- Ru solute at the Σ7(321)[1̄11] STGB of fcc Cu, substituting on the most open Cu site, one solute atom per 0.96 nm²: r2SCAN (remark: this method missed its lab check) energy change on moving the solute from a substitutional site in bulk Cu to the segregation site -0.15 eV